Ca5CuPb3 (space group P63/mcm) | GGA-PBEsol | formation energy: -0.45 eV atom⁻¹
antiperovskite Co3ZnN | r2SCAN meta-GGA | formation energy: -0.05 eV atom⁻¹
Zn2Ge3O8 (space group C2/m) | r2SCAN meta-GGA | formation energy: -1.75 eV atom⁻¹
ditungsten trinitride (space group P63/mmc) | r2SCAN meta-GGA | formation energy: -0.19 eV atom⁻¹
LiMg2GaSe4 (space group Pmn21) | r2SCAN+rVV10 | formation energy: -1.24 eV atom⁻¹
MgHf2O5 (space group Cmcm) | r2SCAN meta-GGA | formation energy: -3.55 eV atom⁻¹
Zr4Rh7Ge6 (space group Im-3m) | r2SCAN meta-GGA | formation energy: -0.91 eV atom⁻¹
Zr2Pd2Au (space group Cmcm) | r2SCAN meta-GGA | formation energy: -0.71 eV atom⁻¹